{"compound": "WNb12Ta3Cu16O48(100) slab", "space_group": "P2, no. 3", "method": "r²SCAN", "surface energy [J/m2]": 0.82}
{"compound": "ZrN(20-21) slab", "space_group": "P63/mmc, no. 194", "method": "r²SCAN", "surface energy [J/m2]": 2.17}
{"compound": "LiPb3SiSe4Br3", "space_group": "P63", "system": "(21-31) surface", "method": "r²SCAN", "surface energy [J/m2]": 0.25}
{"compound": "BiLi7S2(101) slab", "space_group": "I41md, no. 109", "system": "alternative slab cut", "method": "r²SCAN+rVV10", "remark": "may be polar", "surface energy [J/m2]": 0.59}
{"compound": "CuBaLiTe2(103) slab", "space_group": "Fddd, no. 70", "method": "r²SCAN", "surface energy [J/m2]": 0.28}
{"compound": "Rh5Os2Ta4Hf2Sb5Te2(421) slab", "space_group": "C2, no. 5", "method": "r²SCAN", "remark": "may be polar", "surface energy [J/m2]": 1.68}
{"compound": "CuScSb(11-20) slab", "space_group": "P63mc, no. 186", "method": "GGA-PBEsol", "surface energy [J/m2]": 1.21}
{"compound": "B2 BeCu(210) slab", "method": "r²SCAN", "surface energy [J/m2]": 2.17}
{"compound": "Tc4Ti4Si7(100) slab", "space_group": "I4/mmm, no. 139", "method": "r²SCAN", "surface energy [J/m2]": 1.93}
{"compound": "PaTlO3(100) slab", "space_group": "Pm-3m, no. 221", "method": "r²SCAN+rVV10", "remark": "may be polar", "surface energy [J/m2]": 1.46}
{"compound": "IrRhGe2(100) slab", "space_group": "Pmn21, no. 31", "method": "r²SCAN", "surface energy [J/m2]": 1.67}
{"compound": "SnGeSi2(110) slab", "space_group": "I-42d, no. 122", "method": "r²SCAN", "surface energy [J/m2]": 1.21}
{"compound": "hexagonal ReB2(21-30) slab", "space_group": "P63/mmc, no. 194", "method": "r²SCAN", "surface energy [J/m2]": 3.77}
{"compound": "Ta2Cu3O8(010) slab", "space_group": "P-1, no. 2", "method": "r²SCAN+U+rVV10", "remark": "may be polar", "surface energy [J/m2]": 1.38}
{"compound": "GaScBa(11-20) slab", "space_group": "P-62m, no. 189", "method": "GGA-PBEsol", "surface energy [J/m2]": 0.68}
{"compound": "OsGa2", "space_group": "Fddd", "system": "(111) surface", "method": "r²SCAN+rVV10", "surface energy [J/m2]": 2.05}
{"compound": "Al2InScO6(10-14) slab", "space_group": "R3, no. 146", "method": "r²SCAN", "remark": "may be polar", "surface energy [J/m2]": 1.79}
{"compound": "inverse Heusler CoFe2Ge(210) slab", "method": "r²SCAN", "surface energy [J/m2]": 2.01}
{"compound": "Ti2Sr2BaO7(110) slab", "space_group": "I4/mmm, no. 139", "method": "r²SCAN", "surface energy [J/m2]": 1.06}
{"compound": "AlNdSrGeO6(211) slab", "space_group": "P4/n, no. 85", "method": "r²SCAN", "surface energy [J/m2]": 1.42}
{"compound": "AgMg8Cd7Te16", "space_group": "P1", "system": "(2-10) surface", "method": "r²SCAN", "surface energy [J/m2]": 0.29}
{"compound": "SnSrAs2(10-1) slab", "space_group": "C2/c, no. 15", "method": "r²SCAN+rVV10", "remark": "may be polar", "surface energy [J/m2]": 0.71}
{"compound": "Ir2RhO6(110) slab", "space_group": "P42/mnm, no. 136", "method": "r²SCAN", "surface energy [J/m2]": 1.70}
{"compound": "GaNi4Si7(110) slab", "space_group": "P-43m, no. 215", "system": "without spin polarization", "method": "r²SCAN", "surface energy [J/m2]": 1.37}